Simulation summary

crystal  system  theory  remark  result
SiO₂ (amorphous, surface OH: 4.1 nm⁻²)  band of the antisymmetric Si-O stretch of O bonded to two Si (one mode per cell) at the reacting site after the step O-H* + SiMe3(OEt) → O-SiMe3* + EtOH, A_cell = 1.5 nm²  DFT (PBEsol)  one small patch, and a learned potential made the glass; the product may have lower forms  average length of the stretching bonds 1.648 angstrom
clean Si(111)-2×2 with adatoms  band of the symmetric B-H stretch of BH2 bonded to Si (one mode per cell) at the reacting site after the step BH3(g) → BH2* + H* (at an adatom and the nearest rest atom (bare Si and bare Si)), A_cell = 1.5 nm²  r2SCAN+rVV10  the product may have lower forms  average length of the stretching bonds 1.195 angstrom; interatomic force constant along the bond axis, from the Cartesian Hessian 22.0 eV/Å²